zinc-blende InP (space group F-43m), Be on In's site next to S on P's site, charge 0, atom: S with 1 Be at 2.36 Å and 3 In at 2.64 Å, part of the defect by DFT-r2SCAN => net Bader charge on S in the ground state -1.00 e